First-principles data

Calculations on Al2GaGe2PtSc3 in Amm2, no. 38 with r2SCAN meta-GGA yield an absorption cross section per unit volume of a small sphere in water from 400 to 700 nm of 11 μm²/μm³ and an absorption cross section per unit volume of a small sphere in water from 700 to 1350 nm of 4.3 μm²/μm³.

Calculations on AgLaSi in P6_3/mmc, no. 194 with r2SCAN meta-GGA yield an absorption cross section per unit volume of a small sphere in water from 400 to 700 nm of 17 μm²/μm³ and an absorption cross section per unit volume of a small sphere in water from 700 to 1350 nm of 4.6 μm²/μm³.

Calculations on AuPdY in I4mm, no. 107 with r2SCAN meta-GGA yield an absorption cross section per unit volume of a small sphere in water from 400 to 700 nm of 18 μm²/μm³ and an absorption cross section per unit volume of a small sphere in water from 700 to 1350 nm of 7.2 μm²/μm³.

With r2SCAN+rVV10, we obtain for AgCaSb2 in P4/nmm, no. 129 an absorption cross section per unit volume of a small sphere in water from 400 to 700 nm of 30 μm²/μm³ and an absorption cross section per unit volume of a small sphere in water from 700 to 1350 nm of 4.6 μm²/μm³.

With r2SCAN meta-GGA, we obtain for GeS5Y6 in C2/m, no. 12 an absorption cross section per unit volume of a small sphere in water from 400 to 700 nm of 25 μm²/μm³ and an absorption cross section per unit volume of a small sphere in water from 700 to 1350 nm of 23 μm²/μm³.

With r2SCAN meta-GGA, we obtain for Al2Au3InPd3 in P-62m, no. 189 an absorption cross section per unit volume of a small sphere in water from 400 to 700 nm of 21 μm²/μm³ and an absorption cross section per unit volume of a small sphere in water from 700 to 1350 nm of 4.7 μm²/μm³.

Calculations on AgCo3Pd2Se8 in R3m, no. 160 with r2SCAN meta-GGA yield an absorption cross section per unit volume of a small sphere in water from 400 to 700 nm of 17 μm²/μm³ and an absorption cross section per unit volume of a small sphere in water from 700 to 1350 nm of 5.7 μm²/μm³.

With r2SCAN meta-GGA, we obtain for Zr5Sn3P in P63/mcm an absorption cross section per unit volume of a small sphere in water from 400 to 700 nm of 14 μm²/μm³ and an absorption cross section per unit volume of a small sphere in water from 700 to 1350 nm of 5.0 μm²/μm³.